Computed values

ZrCu$_2$Cs$_2$Te$_4$ (C222) by r²SCAN -> formation energy from the elements -0.87 eV per atom
RbNaAg2Te2 (P-3m1) by r2SCAN+rVV10 (remark: doubtful: it includes the strain energy of another functional's geometry) -> formation energy from the elements -0.69 eV per atom
RuMnSe$_2$ (P$\bar{4}$m2) by LDA -> formation energy from the elements -0.19 eV per atom
RbClF (I4/mmm) by HSE06 -> formation energy from the elements -1.85 eV per atom
PtAuSn6 (R-3) by LDA (remark: doubtful: it includes the strain energy of another functional's geometry) -> formation energy from the elements -0.19 eV per atom
Rb2MgCl2Br2 (I4/mmm) by r²SCAN -> formation energy from the elements -2.14 eV per atom
ZnTiGeO5 (C2/c) by r²SCAN -> formation energy from the elements -2.33 eV per atom
AuNi2Sn3 (P63/mmc) by MS1 (remark: doubtful: it includes the strain energy of another functional's geometry) -> formation energy from the elements -0.31 eV per atom
VInMgCl$_6$ (P312) by MACE-MPA-0 (machine-learned potential) (remark: doubtful: it relaxed to a cell whose proportions differ from the given one's by over 8%) -> formation energy from the elements -1.49 eV per atom
BiNdSbO$_4$Cl (I4/mmm) by PBEsol -> formation energy from the elements -2.08 eV per atom
Al$_2$AuAgO$_4$ (P$\bar{6}$m2) by vdW-DF-C09 -> formation energy from the elements -2.09 eV per atom
CdCu$_2$SiS$_4$ (I$\bar{4}$2m) by HSE06 -> formation energy from the elements -0.64 eV per atom
PdNbTaSe$_6$ (Cm) by rVV10 -> formation energy from the elements -0.64 eV per atom
MoBaCl$_6$ (R$\bar{3}$) by PBEsol -> formation energy from the elements -1.50 eV per atom
Ba4IrO6 (R-3c) by r²SCAN -> formation energy from the elements -2.42 eV per atom
ordered Hf$_{0.5}$Zr$_{0.5}$SnSeTe$_3$ (Pm) by rev-vdW-DF2 -> formation energy from the elements -0.52 eV per atom
AlNaSiO$_4$ (I$\bar{4}$), I$\bar{4}$ chemical order, 33% hetero-pairs by SevenNet-l3i5 (machine-learned potential) -> formation energy from the elements -2.67 eV per atom [lab value: AlNaSiO4 (nepheline, P63): formation enthalpy -497 kcal/mol (298 K)]
CdCu$_2$SiTe$_4$ (Aem2) by HSE06 -> formation energy from the elements -0.21 eV per atom
Al$_8$NiTa$_2$Ti (Fmmm), Fmmm chemical order, 100% hetero-pairs by GAM (remark: doubtful: it includes the strain energy of another functional's geometry) -> formation energy from the elements -0.28 eV per atom
In$_4$AuAg (Amm2) by r2SCAN+SOC (remark: doubtful: it includes the strain energy of another functional's geometry) -> formation energy from the elements -0.08 eV per atom
TaHf$_5$GeC$_3$ (P3m1) by r2SCAN-L (remark: doubtful: it includes the strain energy of another functional's geometry) -> formation energy from the elements -0.57 eV per atom
Pb2BO3Br (P321) by AM05 -> formation energy from the elements -1.61 eV per atom
Hg2Zn5S4Se3 (R3m) by HSE06 -> formation energy from the elements -0.68 eV per atom
C26H26Br2N2O3 (P-1) by r2SCAN+D3(BJ) (remark: doubtful: it includes the strain energy of another functional's geometry) -> formation energy from the elements -0.10 eV per atom